Computed values

amorphous indium-zinc oxide (2:1 In:Zn), O atom (bonded to 3 In and 1 Zn; 3.20 Å from the defect) at an O vacancy holding one H (charge -1; as H on metal; the missing O was bonded to 3 In; nearest metals In at 1.5 Å, In at 2.1 Å, In at 2.4 Å, Zn at 2.4 Å and In at 3.6 Å) by r2SCAN (remark: such values missed their lab check; a learned potential made the glass; it may ionize in a larger cell; metals trap two of the electrons, and in HSE06 such forms are almost never as stable as charge +1; includes a lasting rearrangement of the glass) => quadrupole coupling C_Q of ¹⁷O -3.40 MHz, field-gradient asymmetry η 0.40